formula  space group  method  result
S$_2$Se$_3$SnY$_6$  C2/m  r2SCAN  unscreened plasma energy of free electrons 3.02 eV; least unscreened plasma energy over polarisations 2.50 eV; lowest plasmon 16.60 eV; plasmonic quality −ε1/ε2 at 633 nm 0.08; sunlight absorbed by an opaque piece 50 %; daylight through a 10 nm film 56 %
La-Zr-Zn compound LaZr$_4$Zn$_5$  P4/mmm  r2SCAN  unscreened plasma energy of free electrons 2.37 eV; least unscreened plasma energy over polarisations 1.51 eV; lowest plasmon 13.94 eV; sunlight absorbed by an opaque piece 43 %; daylight through a 10 nm film 18 %; width of hyperbolic range 0.00 eV
TaTe$_3$ (tantalum telluride)  P2$_1$/m  r2SCAN+rVV10  unscreened plasma energy of free electrons 3.38 eV; least unscreened plasma energy over polarisations 0.70 eV; lowest plasmon 18.17 eV; sunlight absorbed by an opaque piece 53 %; daylight through a 10 nm film 35 %; width of hyperbolic range 0.43 eV
BNNb$_2$  Cmcm  r2SCAN  unscreened plasma energy of free electrons 4.80 eV; least unscreened plasma energy over polarisations 3.12 eV; lowest plasmon 23.61 eV; sunlight absorbed by an opaque piece 44 %; daylight through a 10 nm film 25 %; width of hyperbolic range 0.00 eV
V-Mn-Fe compound V$_5$Mn$_4$Fe  P4/mmm  r2SCAN  unscreened plasma energy of free electrons 4.32 eV; lowest plasmon 16.03 eV; sunlight absorbed by an opaque piece 45 %; daylight through a 10 nm film 24 %; width of hyperbolic range 0.00 eV; mean interband ε2 from 800 to 2500 nm 28
Ba$_2$ZnPtO$_6$ (barium zinc platinum oxide)  Fm$\bar{3}$m  r2SCAN  unscreened plasma energy of free electrons 1.20 eV; lowest plasmon 0.62 eV; width of clear window above plasmon 0.00 eV; sunlight absorbed by an opaque piece 78 %; daylight through a 10 nm film 83 %; mean interband ε2 from 800 to 2500 nm 4.5
YPdAl4  Cmcm  r2SCAN  unscreened plasma energy of free electrons 4.32 eV; least unscreened plasma energy over polarisations 2.92 eV; lowest plasmon 15.39 eV; plasmonic quality −ε1/ε2 at 633 nm 0.09; sunlight absorbed by an opaque piece 38 %; daylight through a 10 nm film 17 %
Ca-Rh-Sn compound Ca$_2$RhSn$_6$  Amm2  r2SCAN  unscreened plasma energy of free electrons 4.43 eV; least unscreened plasma energy over polarisations 2.67 eV; lowest plasmon 13.06 eV; plasmonic quality −ε1/ε2 at 633 nm 0.19; sunlight absorbed by an opaque piece 37 %; daylight through a 10 nm film 29 %
NaZn13-type Cu$_{13}$La  -  r2SCAN  unscreened plasma energy of free electrons 5.01 eV; lowest plasmon 7.25 eV; plasmonic quality −ε1/ε2 at 633 nm 0.88; sunlight absorbed by an opaque piece 27 %; daylight through a 10 nm film 32 %; mean interband ε2 from 800 to 2500 nm 43
cubic antiperovskite manganese copper nitride  -  r2SCAN  unscreened plasma energy of free electrons 3.21 eV; lowest plasmon 13.39 eV; sunlight absorbed by an opaque piece 54 %; daylight through a 10 nm film 27 %; mean interband ε2 from 800 to 2500 nm 17
Mg-Pt-In compound Mg$_5$Pt$_6$In  Immm  r2SCAN  unscreened plasma energy of free electrons 6.60 eV; least unscreened plasma energy over polarisations 5.52 eV; lowest plasmon 16.01 eV; plasmonic quality −ε1/ε2 at 633 nm 0.42; sunlight absorbed by an opaque piece 32 %; daylight through a 10 nm film 28 %
MoNi4Pd3  I4/mmm  r2SCAN  unscreened plasma energy of free electrons 3.72 eV; least unscreened plasma energy over polarisations 3.37 eV; plasmonic quality −ε1/ε2 at 633 nm 0.38; sunlight absorbed by an opaque piece 28 %; daylight through a 10 nm film 12 %; width of hyperbolic range 0.00 eV
Zr-Pt compound Zr$_3$Pt  Pm$\bar{3}$n  r2SCAN  unscreened plasma energy of free electrons 3.88 eV; lowest plasmon 12.93 eV; plasmonic quality −ε1/ε2 at 633 nm 0.28; sunlight absorbed by an opaque piece 34 %; daylight through a 10 nm film 16 %; mean interband ε2 from 800 to 2500 nm 52
Y-Pt-Au compound YPtAu  I4mm  r2SCAN  unscreened plasma energy of free electrons 4.19 eV; least unscreened plasma energy over polarisations 3.70 eV; lowest plasmon 11.41 eV; plasmonic quality −ε1/ε2 at 633 nm 0.17; sunlight absorbed by an opaque piece 49 %; daylight through a 10 nm film 35 %
Ba-Ni-Bi compound BaNi$_2$Bi$_2$  I4/mmm  r2SCAN  unscreened plasma energy of free electrons 3.72 eV; least unscreened plasma energy over polarisations 3.05 eV; lowest plasmon 11.44 eV; plasmonic quality −ε1/ε2 at 633 nm 0.08; sunlight absorbed by an opaque piece 50 %; daylight through a 10 nm film 44 %
Ca$_2$Ag$_3$InGe$_4$ (calcium silver indium germanide)  P$\bar{4}$m2  r2SCAN  unscreened plasma energy of free electrons 4.36 eV; least unscreened plasma energy over polarisations 1.91 eV; lowest plasmon 13.04 eV; sunlight absorbed by an opaque piece 43 %; daylight through a 10 nm film 27 %; width of hyperbolic range 0.25 eV
BaCa2YAu4  R-3m  r2SCAN  unscreened plasma energy of free electrons 4.02 eV; least unscreened plasma energy over polarisations 2.72 eV; lowest plasmon 10.58 eV; plasmonic quality −ε1/ε2 at 633 nm 0.49; sunlight absorbed by an opaque piece 38 %; daylight through a 10 nm film 48 %
Pd2Pt5P2  P-1  r2SCAN  unscreened plasma energy of free electrons 4.36 eV; least unscreened plasma energy over polarisations 3.90 eV; plasmonic quality −ε1/ε2 at 633 nm 0.15; sunlight absorbed by an opaque piece 39 %; daylight through a 10 nm film 22 %; width of hyperbolic range 0.00 eV
Y-Pd-Zn-Al compound Y$_2$Pd$_3$ZnAl$_4$  P$\bar{4}$m2  r2SCAN  unscreened plasma energy of free electrons 5.10 eV; least unscreened plasma energy over polarisations 3.63 eV; lowest plasmon 14.16 eV; plasmonic quality −ε1/ε2 at 633 nm 1.2; sunlight absorbed by an opaque piece 31 %; daylight through a 10 nm film 45 %
AsSeY$_2$  P4/mmm  r2SCAN  unscreened plasma energy of free electrons 4.84 eV; lowest plasmon 16.69 eV; sunlight absorbed by an opaque piece 54 %; daylight through a 10 nm film 67 %; width of hyperbolic range 0.00 eV; mean interband ε2 from 800 to 2500 nm 2.4
Zr$_2$Ni$_3$Ge (zirconium nickel germanide)  P6$_3$/mmc  r2SCAN  unscreened plasma energy of free electrons 2.64 eV; least unscreened plasma energy over polarisations 2.41 eV; lowest plasmon 17.36 eV; plasmonic quality −ε1/ε2 at 633 nm 0.07; sunlight absorbed by an opaque piece 40 %; daylight through a 10 nm film 20 %
LaIn8  I4/mmm  r2SCAN  unscreened plasma energy of free electrons 5.37 eV; least unscreened plasma energy over polarisations 5.19 eV; lowest plasmon 11.22 eV; plasmonic quality −ε1/ε2 at 633 nm 1.2; sunlight absorbed by an opaque piece 19 %; daylight through a 10 nm film 12 %
SrCaGa$_2$Si$_2$ (strontium calcium gallium silicide)  P6$_3$/mmc  r2SCAN  unscreened plasma energy of free electrons 3.95 eV; least unscreened plasma energy over polarisations 3.32 eV; lowest plasmon 13.17 eV; sunlight absorbed by an opaque piece 57 %; daylight through a 10 nm film 33 %; width of hyperbolic range 0.00 eV
Ta-Nb-Pd compound TaNbPd$_2$  Pmmm  r2SCAN  unscreened plasma energy of free electrons 6.43 eV; least unscreened plasma energy over polarisations 6.33 eV; lowest plasmon 13.82 eV; plasmonic quality −ε1/ε2 at 633 nm 0.68; sunlight absorbed by an opaque piece 33 %; daylight through a 10 nm film 23 %